Computed values

| formula | symmetry | system | theory | bulk modulus [GPa] | measured |
|---|---|---|---|---|---|
| SnSi5 | I-4m2 | - | PET-OMAD-S (machine-learned potential) | 76 | - |
| Sc6AsPS4 | C2/m | - | GGA-PBEsol | 104 | - |
| hafnium(IV) oxide | P42/nmc | at a pressure of 2.5 GPa | GGA-PBEsol | 221 | HfO2 (PbCl2 type, Pnma) at ambient pressure: bulk modulus 340 GPa |
| MgHg5Se4Te2 | P3m1 | - | GGA-PBEsol | 46 | - |
| Al2NbTi | P4/mmm | - | r²SCAN | 139 | - |
| Sn2HfGeO8 | Cmm2 | - | PET-OMat-S (machine-learned potential) | 187 | - |
| TlAgGeBr6 | P312 | - | GGA-PBEsol | 17 | - |
| Bi2FeBa3O9 | P-3m1 | - | PET-OMat-S (machine-learned potential) | 114 | - |
| ZnCuIr2 | P4mm | - | r2SCAN+rVV10 | 222 | - |
| AlCsSi | P63/mmc | - | PET-OMAD-S (machine-learned potential) | 30 | - |
| SrYAgSe3 | Cmcm | - | GGA-PBEsol | 50 | - |
| Hg2Mg4Se2TeS3 | C2 | - | r²SCAN | 51 | - |